At the r2SCAN+rVV10 level, Ag2PbRuBr8 (space group P2/m) shows a net spin moment of 0.0 μB/atom.